DFT results

FeIr$_4$Si$_2$ in R$\bar{3}$m | PBEsol | magnetization M 0.53 μB per atom
Ca$_3$FeNb$_2$O$_9$ in P$\bar{3}$m1, at p = 6 GPa | MS-B86bl (remark: doubtful: the run may have ended in a false, metastable or unconverged electronic or spin state) | magnetization M 0.15 μB per atom
ZnCoCr$_3$AlSe$_8$ in R3m | vdW-DF2 (remark: not the ground state) | magnetization M 0.84 μB per atom
MnCo$_2$Ni$_9$ in P4/mmm | PBEsol | magnetization M 1.05 μB per atom